We ran PET-OMat-S (machine-learned potential) on Zr6AgZn (space group Pm-3) and found that its bulk elastic modulus is 95 GPa. We ran SCAN on VGa3O7 (space group R3m) and found that its calculated minimum direct energy gap is 3.837 eV. When PtNb (space group Pmma) is calculated with WC+SOC, the D(E) averaged from about 0.2 eV below to about 0.2 eV above E_F is 0.863 states/eV per atom and the mean magnitude of the group velocity on the Fermi surface is 3.925 10⁵ m/s. When Ru2Ca2O7 (space group Fd-3m) is calculated with r²SCAN-L, the calculated energy gap is 0.0 eV. When Ta2MoO8 (space group Cmm2) (+6.75% shear strain between [010] and [001]) is calculated with PBEsol (remark: doubtful: the cells may differ in a second way, such as a distortion that only some of them made, so their differences needn't come from the stated change), the harmonic average of the effective mass of holes over crystal directions is 2.421 m₀ and the strain energy is 10.62 meV/atom. We ran PBEsol on Al6CoWTa (space group P2) and found that its enthalpy of formation is -0.1 eV per atom. We ran PBEsol on Co6Rh (space group C2/m) and found that its enthalpy of formation is 0.1 eV per atom. We ran HSE06 on Y2CaO4 (space group Fd-3m) and found that its bulk elastic modulus is 120 GPa. When GaGdO3 (space group Pm-3m) (on the lattice of LaGaO3) is calculated with LDA, the magnetization M is 1.4 μB/atom. We ran PBEsol on ordered Sn0.8Ge0.2Te (space group I4/mmm) (+3% uniaxial strain along [001], other dimensions held) (remark: doubtful: the gap is so narrow that the bands may be crossed or inverted) and found that its calculated minimum direct energy gap is 0.110 eV. When Cu2SO4 (space group P2/c) is calculated with rev-vdW-DF2, the calculated minimum direct energy gap is 1.021 eV. When Sc2Zr3N4 (space group P-3m1) is calculated with LDA (remark: doubtful), the D(E) averaged from about 0.2 eV below to about 0.2 eV above E_F is 0.413 states/eV per atom. When trirutile Ta2ZnO6 (+1.5% biaxial strain in the (100) plane, other dimensions held) is calculated with HSE06+BSE, the R(589 nm) is 17.09 % and the refractive index n (λ = 589 nm) is 2.410. When Pt2Sn2TiSe10 (space group C2/m) (at 1.5 GPa) is calculated with rev-vdW-DF2, the D(E) averaged from about 0.4 eV below to about 0.4 eV above E_F is 0.275 states/eV per atom. We ran MACE-MPA-0 (machine-learned potential) on Ca2SrTe3 (space group C2/m) (C2/m order) and found that its bulk elastic modulus is 34 GPa. When ordered Hg0.5Zn0.5Se (space group Cm) (-1.5% uniaxial strain along [11-20]) is calculated with r2SCAN, the strain energy is 1.117 meV/atom and the uniaxial stress (tension positive) is -0.773 GPa.